* tetragonal rutile SnO$_{2}$, Ca in an interstitial position (Ca$_{\mathrm{i}}$), in the lowest form on its migration path: HSE06 hybrid DFT (remark: not checked against measurements) ΔV$_{rel}$ (q = +2, E$_{F}$ = E$_{V}$) 16.8 Å³, relaxation volume for q = +2, E$_{F}$ at the CBM 34.4 Å³
* C in Fd-3m, Be on C's site next to Sn on C's site, in its lowest form at each charge: HSE06 hybrid DFT ΔV$_{rel}$ (q = -1, E$_{F}$ = E$_{V}$) 17.8 Å³, relaxation volume for q = -1, E$_{F}$ at the CBM 16.9 Å³, change in formation energy per unit tensile biaxial strain in the (001) plane for charge state -1 with the Fermi level at the valence band maximum -920 meV/%, strain sensitivity of the defect formation energy under [110] uniaxial tensile stress, signed minimum over orientations (q = -1, Fermi level at VBM) -524 meV/%, max. dE_f/dε over orientations (uniaxial stress ∥ [110], tensile ε > 0, q = -1, E$_{F}$ = E$_{VBM}$) -387 meV/%
* α-quartz SiO$_{2}$, Zr–H complex (Zr$_{\mathrm{Si}}$–H$_{\mathrm{i}}$), in its lowest form at each charge: HSE06 hybrid DFT (remark: not checked against measurements) ΔV$_{rel}$ (q = -1, E$_{F}$ = E$_{V}$) 29.5 Å³, relaxation volume for q = -1, E$_{F}$ at the CBM 12.6 Å³, change in formation energy per unit tensile biaxial strain in the (001) plane for charge state -1 with the Fermi level at the valence band maximum -92 meV/%, strain sensitivity of the defect formation energy under [100] uniaxial tensile stress, signed minimum over orientations (q = -1, Fermi level at VBM) -77 meV/%, max. dE_f/dε over orientations (uniaxial stress ∥ [100], tensile ε > 0, q = -1, E$_{F}$ = E$_{VBM}$) -7 meV/%
* zinc blende Si$_{0.5}$Ge$_{0.5}$, Re atom occupying a Si lattice site (Re$_{\mathrm{Si}}$), an ordered alloy, in its lowest form at each charge: HSE06 hybrid DFT (remark: not checked against measurements) relaxation volume in charge state 0 3.4 Å³, lower bound over defect orientations of the formation energy change per unit tensile biaxial strain in the (001) plane, defect charge 0 -30 meV/%, biaxial strain coefficient of the defect formation energy ((001) plane, tensile positive), highest value over all orientations, charge state 0 -9 meV/%, minimum ∂E$_{form}$/∂ε over orientations, uniaxial tension along [110] with lateral relaxation, charge state 0 -14 meV/%, strain derivative of the defect formation energy for uniaxial stress along [110] (tensile strain positive), charge state 0, maximum over defect orientations -4 meV/%
* diamond cubic Si in Fd$\bar{3}$m, Au–Si complex (Au$_{\mathrm{Si}}$–Si$_{\mathrm{i}}$), in its lowest form at each charge: DD-r²SCAN ΔV$_{rel}$ (q = -1, E$_{F}$ = E$_{V}$) 14.2 Å³, relaxation volume for q = -1, E$_{F}$ at the CBM 16.9 Å³, change in formation energy per unit tensile biaxial strain in the (001) plane for charge state -1 with the Fermi level at the valence band maximum -111 meV/%, strain sensitivity of the defect formation energy under [110] uniaxial tensile stress, signed minimum over orientations (q = -1, Fermi level at VBM) -89 meV/%, max. dE_f/dε over orientations (uniaxial stress ∥ [110], tensile ε > 0, q = -1, E$_{F}$ = E$_{VBM}$) -14 meV/%
* sinoite (Si$_{2}$N$_{2}$O), Mo in an interstitial position (Mo$_{\mathrm{i}}$), in the lowest form on its migration path: DFT (PBEsol) (remark: a rival form or path lies close; not checked against measurements) ΔV$_{rel}$ (q = +2, E$_{F}$ = E$_{V}$) -4.9 Å³, relaxation volume for q = +2, E$_{F}$ at the CBM 15.9 Å³
* α-BeO, B–H complex (B$_{\mathrm{Be}}$–H$_{\mathrm{i}}$), in its lowest form at each charge: DD-r²SCAN (remark: not checked against measurements) relaxation volume in charge state 0 4.1 Å³, formation energy sensitivity to equibiaxial tensile strain in the (001) plane for the defect with charge 0, ∂E$_{form}$/∂ε -112 meV/%, minimum ∂E$_{form}$/∂ε over orientations, uniaxial tension along [100] with lateral relaxation, charge state 0 -66 meV/%, strain derivative of the defect formation energy for uniaxial stress along [100] (tensile strain positive), charge state 0, maximum over defect orientations 6 meV/%
* corundum (Al$_{2}$O$_{3}$), Mg–Y complex (Mg$_{\mathrm{Al}}$–Y$_{\mathrm{Al}}$), in its lowest form at each charge: DD-r²SCAN (remark: not checked against measurements) ΔV$_{rel}$ (q = -1, E$_{F}$ = E$_{V}$) 18.0 Å³, relaxation volume for q = -1, E$_{F}$ at the CBM 9.9 Å³, change in formation energy per unit tensile biaxial strain in the (001) plane for charge state -1 with the Fermi level at the valence band maximum -659 meV/%, strain sensitivity of the defect formation energy under [100] uniaxial tensile stress, signed minimum over orientations (q = -1, Fermi level at VBM) -249 meV/%, max. dE_f/dε over orientations (uniaxial stress ∥ [100], tensile ε > 0, q = -1, E$_{F}$ = E$_{VBM}$) -217 meV/%
* 3C-GaP, Cd–Mg complex (Cd$_{\mathrm{Ga}}$–Mg$_{\mathrm{Ga}}$), in its lowest form at each charge: DD-r²SCAN (remark: the pair may not be bound; not checked against measurements) ΔV$_{rel}$ (q = -2, E$_{F}$ = E$_{V}$) 16.7 Å³, relaxation volume for q = -2, E$_{F}$ at the CBM 22.4 Å³, biaxial strain coefficient of the defect formation energy ((001) plane, tensile positive), lowest value over all orientations, charge state -2, Fermi energy at the valence-band edge -115 meV/%, upper bound over defect orientations of the formation energy change per unit tensile biaxial strain in the (001) plane, charge -2, Fermi level at VBM -94 meV/%, strain sensitivity of the defect formation energy under [110] uniaxial tensile stress, signed minimum over orientations (q = -2, Fermi level at VBM) -57 meV/%, max. dE_f/dε over orientations (uniaxial stress ∥ [110], tensile ε > 0, q = -2, E$_{F}$ = E$_{VBM}$) -41 meV/%
* rhombohedral LaAlO$_{3}$ in R$\bar{3}$c, Sr–Sr complex (Sr$_{\mathrm{La}}$–Sr$_{\mathrm{La}}$), in its lowest form at each charge: HSE06 hybrid DFT (remark: rough, as the host's stress is far from linear; the pair may not be bound; not checked against measurements) ΔV$_{rel}$ (q = -2, E$_{F}$ = E$_{V}$) 1.2 Å³, relaxation volume for q = -2, E$_{F}$ at the CBM 4.1 Å³, change in formation energy per unit tensile biaxial strain in the (001) plane for charge state -2 with the Fermi level at the valence band maximum 12 meV/%, strain sensitivity of the defect formation energy under [100] uniaxial tensile stress, signed minimum over orientations (q = -2, Fermi level at VBM) -10 meV/%, max. dE_f/dε over orientations (uniaxial stress ∥ [100], tensile ε > 0, q = -2, E$_{F}$ = E$_{VBM}$) 13 meV/%
* monoclinic ZrO$_{2}$ in P2$_{1}$/c, La–Ti complex (La$_{\mathrm{Zr}}$–Ti$_{\mathrm{Zr}}$), in its lowest form at each charge: HSE06 hybrid DFT (remark: not checked against measurements) ΔV$_{rel}$ (q = -1, E$_{F}$ = E$_{V}$) 10.0 Å³, relaxation volume for q = -1, E$_{F}$ at the CBM 10.6 Å³, change in formation energy per unit tensile biaxial strain in the (001) plane for charge state -1 with the Fermi level at the valence band maximum -118 meV/%, strain derivative of the defect formation energy under uniaxial tension along [100], charge state -1, Fermi level at the VBM -85 meV/%
* Ta2N in P-31m, interstitial C, another low site, C takes a site of N and pushes that atom out, C next to 6 Ta, host N displaced off the lattice sites, 0.04 Å from the nearest ideal N site: r2SCAN meta-GGA (remark: rough, from a coarse k-mesh) relaxation volume ΔV$_{rel}$ 4.3 Å³
* monoclinic HfO2 in P21/c, Y on Hf's site next to interstitial H, in its lowest form at each charge: HSE06 hybrid DFT (remark: not checked against measurements) ΔV$_{rel}$ (q = +1, E$_{F}$ = E$_{V}$) 7.3 Å³, relaxation volume for q = +1, E$_{F}$ at the CBM 7.4 Å³
* Ni2Si in Pnma, P trapped at a vacancy of Ni, the lowest of the inequivalent Ni sites, P next to 8 Ni, one Si atom moved from its own site to a site of Ni: r2SCAN meta-GGA (remark: rough, from a coarse k-mesh) relaxation volume ΔV$_{rel}$ 3.2 Å³
* wurtzite ZnO, Na–S complex (Na$_{\mathrm{Zn}}$–S$_{\mathrm{O}}$), in its lowest form at each charge: HSE06 hybrid DFT (remark: not checked against measurements) ΔV$_{rel}$ (q = +3, E$_{F}$ = E$_{V}$) 28.3 Å³, relaxation volume for q = +3, E$_{F}$ at the CBM 36.1 Å³, change in formation energy per unit tensile biaxial strain in the (001) plane for charge state +3 with the Fermi level at the valence band maximum -222 meV/%, strain sensitivity of the defect formation energy under [100] uniaxial tensile stress, signed minimum over orientations (q = +3, Fermi level at VBM) -74 meV/%, max. dE_f/dε over orientations (uniaxial stress ∥ [100], tensile ε > 0, q = +3, E$_{F}$ = E$_{VBM}$) -39 meV/%
* 4H-SiC, Al–Sc complex (Al$_{\mathrm{Si}}$–Sc$_{\mathrm{Si}}$), in its lowest form at each charge: HSE06 hybrid DFT (remark: the spin is unsure; not checked against measurements) relaxation volume in charge state 0 12.3 Å³, formation energy sensitivity to equibiaxial tensile strain in the (001) plane for the defect with charge 0, ∂E$_{form}$/∂ε -391 meV/%, minimum ∂E$_{form}$/∂ε over orientations, uniaxial tension along [100] with lateral relaxation, charge state 0 -155 meV/%, strain derivative of the defect formation energy for uniaxial stress along [100] (tensile strain positive), charge state 0, maximum over defect orientations -153 meV/%
* bcc Fe in Im$\bar{3}$m, substitutional Mg (Mg$_{\mathrm{Fe}}$): RPBE (remark: this method missed its lab check) relaxation volume ΔV$_{rel}$ 6.9 Å³, formation energy sensitivity to equibiaxial tensile strain in the (110) plane, ∂E$_{form}$/∂ε -85 meV/%, dE_f/dε (uniaxial stress ∥ [100], tensile ε > 0) -23 meV/%
* beta-Si$_{3}$N$_{4}$ in P6$_{3}$/m, Hf–vacancy complex (Hf$_{\mathrm{Si}}$–V$_{\mathrm{N}}$), in its lowest form at each charge: r2SCAN meta-GGA (remark: not checked against measurements) relaxation volume in charge state 0 6.6 Å³
* Pt in Fm$\bar{3}$m, Rh substituting for Pt at the unstable stacking fault for 1/6[11$\bar{2}$] slip on (111): r2SCAN meta-GGA (remark: this method probably overstates the magnetism) relaxation volume far from the fault -1.2 Å³
* cubic Y$_{2}$O$_{3}$ in Ia$\bar{3}$, Fe in an interstitial position (Fe$_{\mathrm{i}}$), in the lowest form on its migration path: HSE06 hybrid DFT (remark: not checked against measurements) ΔV$_{rel}$ (q = +3, E$_{F}$ = E$_{V}$) 16.5 Å³, relaxation volume for q = +3, E$_{F}$ at the CBM 30.4 Å³
* wurtzite AlN, Li–Y complex (Li$_{\mathrm{Al}}$–Y$_{\mathrm{Al}}$), in its lowest form at each charge: r2SCAN meta-GGA (remark: not checked against measurements) ΔV$_{rel}$ (q = -1, E$_{F}$ = E$_{V}$) 14.2 Å³, relaxation volume for q = -1, E$_{F}$ at the CBM 7.4 Å³, change in formation energy per unit tensile biaxial strain in the (001) plane for charge state -1 with the Fermi level at the valence band maximum -542 meV/%, strain sensitivity of the defect formation energy under [100] uniaxial tensile stress, signed minimum over orientations (q = -1, Fermi level at VBM) -198 meV/%, max. dE_f/dε over orientations (uniaxial stress ∥ [100], tensile ε > 0, q = -1, E$_{F}$ = E$_{VBM}$) -185 meV/%
* A-type La$_{2}$O$_{3}$, Au in an interstitial position (Au$_{\mathrm{i}}$), in the lowest form on its migration path: r2SCAN meta-GGA (remark: a rival form or path lies close; not checked against measurements) ΔV$_{rel}$ (q = +1, E$_{F}$ = E$_{V}$) 30.5 Å³, relaxation volume for q = +1, E$_{F}$ at the CBM 30.8 Å³
* ordered Hf$_{0.5}$Zr$_{0.5}$O$_{2}$ in Pc, La–Ta complex (La$_{\mathrm{Zr}}$–Ta$_{\mathrm{Hf}}$), an ordered alloy, in its lowest form at each charge: r2SCAN meta-GGA (remark: not checked against measurements) ΔV$_{rel}$ (q = -1, E$_{F}$ = E$_{V}$) 12.2 Å³, relaxation volume for q = -1, E$_{F}$ at the CBM 10.2 Å³
* MoP (molybdenum phosphide) in P$\bar{6}$m2, F in an interstitial position (F$_{\mathrm{i}}$), most stable site, F next to 3 Mo and 6 P: r2SCAN meta-GGA (remark: rough, from a coarse k-mesh) relaxation volume ΔV$_{rel}$ 10.7 Å³